{"formula": "CuCeRbSe3", "sg": "Cmcm", "xc": "a photodiode's simulation (drift-diffusion, with HSE06's gap and carriers and r²SCAN+rVV10's spectrum)", "remark": "for evenly absorbed light, since the calculation absorbs none", "photodiode 3 dB bandwidth [GHz]": 0.04, "photocurrent density at saturation [A/cm²]": 6.9}
{"formula": "CdGeSe3", "sg": "C222", "case": "wavelength: 470, thickness: 500, diameter: 20, bias: 1.2, gap: HSE06, bands: semilocal", "xc": "a photodiode's simulation (drift-diffusion, with HSE06's gap and AMSET on r²SCAN's bands)", "photodiode 3 dB bandwidth [GHz]": 25.18, "QE (λ = 470 nm) [%]": 99, "bandwidth × quantum efficiency [GHz]": 24.90, "photocurrent density at saturation [A/cm²]": 4147.9}
{"formula": "KSiB3", "sg": "R-3m", "case": "wavelength: 355, thickness: 2000, diameter: 50, bias: 3, gap: HSE06, bands: semilocal", "xc": "a photodiode's simulation (drift-diffusion, with HSE06's gap and AMSET on r²SCAN's bands)", "photodiode 3 dB bandwidth [GHz]": 9.82, "QE (λ = 355 nm) [%]": 100, "bandwidth × quantum efficiency [GHz]": 9.82, "photocurrent density at saturation [A/cm²]": 567.2}
{"formula": "PbCaSr2Se4", "sg": "P4/mmm", "case": "wavelength: 980, thickness: 1000, diameter: 20, bias: 1, gap: HSE06, bands: hse06", "xc": "a photodiode's simulation (drift-diffusion, with HSE06's gap and carriers and r²SCAN+rVV10's spectrum)", "photodiode 3 dB bandwidth [GHz]": 11.69, "QE (λ = 980 nm) [%]": 100, "bandwidth × quantum efficiency [GHz]": 11.66, "photocurrent density at saturation [A/cm²]": 1461.7}
{"formula": "HfW2O8", "sg": "C2/c", "case": "wavelength: 193, thickness: 1200, diameter: 40, bias: 3, gap: HSE06, bands: semilocal", "xc": "a photodiode's simulation (drift-diffusion, with HSE06's gap and AMSET on r²SCAN's bands)", "photodiode 3 dB bandwidth [GHz]": 1.95, "QE (λ = 193 nm) [%]": 100, "bandwidth × quantum efficiency [GHz]": 1.95, "photocurrent density at saturation [A/cm²]": 332.0}
{"formula": "Sn2MgO5", "sg": "Cmc2_1", "case": "wavelength: 266, thickness: 1000, diameter: 30, bias: 2, gap: HSE06, bands: semilocal", "xc": "a photodiode's simulation (drift-diffusion, with HSE06's gap and AMSET on r²SCAN's bands)", "photodiode 3 dB bandwidth [GHz]": 20.75, "QE (λ = 266 nm) [%]": 100, "bandwidth × quantum efficiency [GHz]": 20.74, "photocurrent density at saturation [A/cm²]": 2571.4}
{"formula": "MgCa4S5", "sg": "I4/m", "case": "wavelength: 248, thickness: 2000, diameter: 50, bias: 3, gap: HSE06, bands: semilocal", "xc": "a photodiode's simulation (drift-diffusion, with HSE06's gap and AMSET on r²SCAN's bands)", "photodiode 3 dB bandwidth [GHz]": 1.68, "QE (λ = 248 nm) [%]": 100, "bandwidth × quantum efficiency [GHz]": 1.68, "photocurrent density at saturation [A/cm²]": 224.0}
{"formula": "Ca2TlSbO6", "sg": "P2_1/c", "case": "wavelength: 266, thickness: 1000, diameter: 30, bias: 2, gap: HSE06, bands: semilocal", "xc": "a photodiode's simulation (drift-diffusion, with HSE06's gap and AMSET on r²SCAN's bands)", "photodiode 3 dB bandwidth [GHz]": 7.10, "QE (λ = 266 nm) [%]": 100, "bandwidth × quantum efficiency [GHz]": 7.10, "photocurrent density at saturation [A/cm²]": 1138.9}
{"formula": "Sn3La4GeO14", "sg": "R-3m", "case": "wavelength: 193, thickness: 1200, diameter: 40, bias: 3, gap: HSE06, bands: semilocal", "xc": "a photodiode's simulation (drift-diffusion, with HSE06's gap and AMSET on r²SCAN's bands)", "photodiode 3 dB bandwidth [GHz]": 10.93, "QE (λ = 193 nm) [%]": 100, "bandwidth × quantum efficiency [GHz]": 10.93, "photocurrent density at saturation [A/cm²]": 2003.8}
{"formula": "Si11As4", "sg": "F-43m", "case": "wavelength: 850, thickness: 600, diameter: 5, bias: 1.2, gap: HSE06, bands: hse06", "xc": "a photodiode's simulation (drift-diffusion, with HSE06's gap and carriers and r²SCAN's spectrum)", "photodiode 3 dB bandwidth [GHz]": 68.15, "QE (λ = 850 nm) [%]": 68, "bandwidth × quantum efficiency [GHz]": 46.35, "photocurrent density at saturation [A/cm²]": 28462.0}
{"formula": "Cd2B2O5", "sg": "P-1", "case": "wavelength: 248, thickness: 2000, diameter: 80, bias: 5, gap: HSE06, bands: semilocal", "xc": "a photodiode's simulation (drift-diffusion, with HSE06's gap and AMSET on r²SCAN's bands)", "photodiode 3 dB bandwidth [GHz]": 0.41, "QE (λ = 248 nm) [%]": 90, "bandwidth × quantum efficiency [GHz]": 0.37, "photocurrent density at saturation [A/cm²]": 96.3}
{"formula": "Al10MgCa4C10", "sg": "P-3m1", "xc": "a photodiode's simulation (drift-diffusion, with HSE06's gap and AMSET on r²SCAN's bands)", "photodiode 3 dB bandwidth [GHz]": 22.67, "bandwidth × quantum efficiency [GHz]": 22.66, "photocurrent density at saturation [A/cm²]": 6296.9, "QE (λ = 405 nm) [%]": 100}
{"formula": "FeGeSi", "sg": "Cmce", "case": "wavelength: 940, thickness: 600, diameter: 5, bias: 1.2, gap: own, bands: semilocal", "xc": "a photodiode's simulation (drift-diffusion, with r²SCAN's gap and AMSET on r²SCAN's bands)", "photodiode 3 dB bandwidth [GHz]": 63.35, "QE (λ = 940 nm) [%]": 100, "bandwidth × quantum efficiency [GHz]": 63.35, "photocurrent density at saturation [A/cm²]": 21144.0}
{"formula": "Y2InSbO7", "sg": "Imma", "case": "wavelength: 248, thickness: 2000, diameter: 50, bias: 3, gap: HSE06, bands: semilocal", "xc": "a photodiode's simulation (drift-diffusion, with HSE06's gap and AMSET on r²SCAN's bands)", "photodiode 3 dB bandwidth [GHz]": 3.15, "QE (λ = 248 nm) [%]": 97, "bandwidth × quantum efficiency [GHz]": 3.06, "photocurrent density at saturation [A/cm²]": 712.2}
{"formula": "Tl2Si2O7", "sg": "C2/m", "case": "wavelength: 248, thickness: 2000, diameter: 80, bias: 5, gap: HSE06, bands: semilocal", "xc": "a photodiode's simulation (drift-diffusion, with HSE06's gap and AMSET on r²SCAN's bands)", "photodiode 3 dB bandwidth [GHz]": 4.06, "QE (λ = 248 nm) [%]": 100, "bandwidth × quantum efficiency [GHz]": 4.06, "photocurrent density at saturation [A/cm²]": 265.5}
{"formula": "GaCdSbS", "sg": "Pmn2_1", "case": "wavelength: 530, thickness: 600, diameter: 10, bias: 0.5, gap: HSE06, bands: semilocal, shift: 0.37", "xc": "a photodiode's simulation (drift-diffusion from r²SCAN+rVV10 and HSE06, with an input set by hand)", "remark": "with an input set by hand", "photodiode 3 dB bandwidth [GHz]": 70.49, "QE (λ = 530 nm) [%]": 89, "bandwidth × quantum efficiency [GHz]": 62.97, "photocurrent density at saturation [A/cm²]": 10880.7}
{"formula": "Ga6ZnSiAs8", "sg": "F-43m", "case": "wavelength: 850, thickness: 600, diameter: 5, bias: 1.2, gap: HSE06, bands: hse06", "xc": "a photodiode's simulation (drift-diffusion, with HSE06's gap and carriers and r²SCAN's spectrum)", "photodiode 3 dB bandwidth [GHz]": 62.44, "QE (λ = 850 nm) [%]": 54, "bandwidth × quantum efficiency [GHz]": 33.99, "photocurrent density at saturation [A/cm²]": 16967.6}
{"formula": "BiAl3In2Sb4", "sg": "R3m", "case": "wavelength: 980, thickness: 1000, diameter: 20, bias: 1, gap: HSE06, bands: hse06", "xc": "a photodiode's simulation (drift-diffusion, with HSE06's gap and carriers and r²SCAN's spectrum)", "photodiode 3 dB bandwidth [GHz]": 44.35, "QE (λ = 980 nm) [%]": 76, "bandwidth × quantum efficiency [GHz]": 33.53, "photocurrent density at saturation [A/cm²]": 4205.2}
{"formula": "GaCdAsS", "sg": "R3m", "case": "wavelength: 530, thickness: 600, diameter: 10, bias: 0.5, gap: G0W0, bands: semilocal", "xc": "a photodiode's simulation (drift-diffusion, with G0W0's gap and AMSET on r²SCAN's bands)", "photodiode 3 dB bandwidth [GHz]": 90.95, "QE (λ = 530 nm) [%]": 97, "bandwidth × quantum efficiency [GHz]": 88.58, "photocurrent density at saturation [A/cm²]": 13542.1}
{"formula": "zinc-blende CdSe", "sg": "F-43m", "case": "wavelength: 630, thickness: 500, diameter: 5, bias: 0, gap: HSE06, bands: semilocal", "xc": "a photodiode's simulation (drift-diffusion, with HSE06's gap and AMSET on r²SCAN's bands)", "photodiode 3 dB bandwidth [GHz]": 31.71, "QE (λ = 630 nm) [%]": 93, "bandwidth × quantum efficiency [GHz]": 29.62, "photocurrent density at saturation [A/cm²]": 3657.1}
{"formula": "Ga4Cd3HgAs4S4", "sg": "Pm", "case": "wavelength: 530, thickness: 600, diameter: 10, bias: 0.5, gap: HSE06, bands: semilocal", "xc": "a photodiode's simulation (drift-diffusion, with HSE06's gap and AMSET on r²SCAN's bands)", "photodiode 3 dB bandwidth [GHz]": 64.70, "QE (λ = 530 nm) [%]": 96, "bandwidth × quantum efficiency [GHz]": 62.14, "photocurrent density at saturation [A/cm²]": 9477.1}
{"formula": "LiBaYSe3", "sg": "Cmcm", "xc": "a photodiode's simulation (drift-diffusion, with HSE06's gap and AMSET on r²SCAN's bands)", "photodiode 3 dB bandwidth [GHz]": 1.77, "bandwidth × quantum efficiency [GHz]": 1.77, "photocurrent density at saturation [A/cm²]": 155.6, "QE (λ = 355 nm) [%]": 100}
{"formula": "AlAuLi2As2", "sg": "I-42d", "case": "wavelength: 780, thickness: 2500, diameter: 30, bias: 5, gap: HSE06, bands: semilocal", "xc": "a photodiode's simulation (drift-diffusion, with HSE06's gap and AMSET on r²SCAN's bands)", "photodiode 3 dB bandwidth [GHz]": 17.07, "QE (λ = 780 nm) [%]": 100, "bandwidth × quantum efficiency [GHz]": 17.07, "photocurrent density at saturation [A/cm²]": 2267.5}
{"formula": "LaInB2O6", "sg": "R-3", "case": "wavelength: 193, thickness: 1200, diameter: 40, bias: 3, gap: HSE06, bands: semilocal", "xc": "a photodiode's simulation (drift-diffusion, with HSE06's gap and AMSET on r²SCAN's bands)", "photodiode 3 dB bandwidth [GHz]": 0.54, "QE (λ = 193 nm) [%]": 6, "bandwidth × quantum efficiency [GHz]": 0.03, "photocurrent density at saturation [A/cm²]": 355.5}
{"formula": "NaZn2InTe4", "sg": "Pmn21", "case": "wavelength: 470, thickness: 400, diameter: 20, bias: 0.8, gap: HSE06, bands: semilocal", "xc": "a photodiode's simulation (drift-diffusion, with HSE06's gap and AMSET on r²SCAN's bands)", "photodiode 3 dB bandwidth [GHz]": 32.65, "QE (λ = 470 nm) [%]": 99, "bandwidth × quantum efficiency [GHz]": 32.45, "photocurrent density at saturation [A/cm²]": 5695.7}
{"formula": "In4SeS3", "sg": "P6_3/mmc", "case": "wavelength: 405, thickness: 500, diameter: 20, bias: 1.2, gap: HSE06, bands: semilocal", "xc": "a photodiode's simulation (drift-diffusion, with HSE06's gap and AMSET on r²SCAN's bands)", "photodiode 3 dB bandwidth [GHz]": 42.77, "QE (λ = 405 nm) [%]": 96, "bandwidth × quantum efficiency [GHz]": 40.92, "photocurrent density at saturation [A/cm²]": 6173.1}
{"formula": "MgGeAs2", "sg": "I-42d", "case": "wavelength: 670, thickness: 2500, diameter: 30, bias: 5, gap: HSE06, bands: semilocal, shift: 0.11", "xc": "a photodiode's simulation (drift-diffusion from r²SCAN+rVV10 and HSE06, with an input set by hand)", "remark": "with an input set by hand", "photodiode 3 dB bandwidth [GHz]": 22.32, "QE (λ = 670 nm) [%]": 92, "bandwidth × quantum efficiency [GHz]": 20.58, "photocurrent density at saturation [A/cm²]": 3985.1}
{"formula": "AlGe8Sb", "sg": "Pmn2_1", "case": "wavelength: 940, thickness: 800, diameter: 10, bias: 2.8, gap: HSE06, bands: hse06", "xc": "a photodiode's simulation (drift-diffusion, with HSE06's gap and carriers and r²SCAN+rVV10's spectrum)", "photodiode 3 dB bandwidth [GHz]": 86.44, "QE (λ = 940 nm) [%]": 90, "bandwidth × quantum efficiency [GHz]": 77.59, "photocurrent density at saturation [A/cm²]": 35421.2}
{"formula": "Al8Bi8SrBa15O48", "sg": "F-43m", "case": "wavelength: 580, thickness: 500, diameter: 5, bias: 0, gap: HSE06, bands: semilocal, electron mobility: 260", "xc": "a photodiode's simulation (drift-diffusion from r²SCAN and HSE06, with an input set by hand)", "remark": "with an input set by hand", "photodiode 3 dB bandwidth [GHz]": 21.16, "QE (λ = 580 nm) [%]": 97, "bandwidth × quantum efficiency [GHz]": 20.60, "photocurrent density at saturation [A/cm²]": 2482.4}
{"formula": "Zr3O3N2", "sg": "Cmcm", "xc": "a photodiode's simulation (drift-diffusion, with HSE06's gap and AMSET on r²SCAN's bands)", "photodiode 3 dB bandwidth [GHz]": 4.05, "bandwidth × quantum efficiency [GHz]": 4.05, "photocurrent density at saturation [A/cm²]": 451.2, "QE (λ = 248 nm) [%]": 100}
{"formula": "ZnKAs", "sg": "P6_3/mmc", "case": "wavelength: 630, thickness: 600, diameter: 10, bias: 0.5, gap: HSE06, bands: semilocal", "xc": "a photodiode's simulation (drift-diffusion, with HSE06's gap and AMSET on r²SCAN's bands)", "photodiode 3 dB bandwidth [GHz]": 55.94, "QE (λ = 630 nm) [%]": 100, "bandwidth × quantum efficiency [GHz]": 55.90, "photocurrent density at saturation [A/cm²]": 4832.7}
{"formula": "chalcopyrite ZnGeAs2", "sg": "I-42d", "case": "wavelength: 630, thickness: 500, diameter: 5, bias: 0, gap: HSE06, bands: semilocal, shift: 0.16", "xc": "a photodiode's simulation (drift-diffusion from r²SCAN and HSE06, with an input set by hand)", "remark": "with an input set by hand", "photodiode 3 dB bandwidth [GHz]": 152.91, "QE (λ = 630 nm) [%]": 93, "bandwidth × quantum efficiency [GHz]": 142.00, "photocurrent density at saturation [A/cm²]": 28118.9}